According to DFT (PBEsol), the (010) surface of Sc4AlInN6 (Cmmm) (20.2 Å film) (remark: doubtful: it includes the strain energy of another functional's geometry) has a surface energy σ of 1.2 J/m².